Simulation summary

Within r2SCAN, Co4GeB in Pnma is found to have a mean atomic volume of 10.3 Å³ per atom.